crystal & symmetry & theory & Vzz(Fe) [×10²¹ V/m²] & EFG asymmetry parameter η at the Fe site \\
\hline
FePd9Sn2 & P4/mmm & r2SCAN & 0.92 & 0.00 \\